crystal; system; method; remark; transition level above valence band of amorphous In3GaZn2O8 (+2/+1) [eV]; transition level above valence band of amorphous In3GaZn2O8 (+1/0) [eV]
N_O near the a-HfO2/a-In3GaZn2O8 interface; d_int = 2.6 Å (in a-In3GaZn2O8, from interface #1); r2SCAN; "one site in one model; a metastable level in HSE06; the glass itself may hold the carrier; includes a wider rearrangement of the stack; the same calculation in HSE06 missed its lab check"; 0.73; 0.56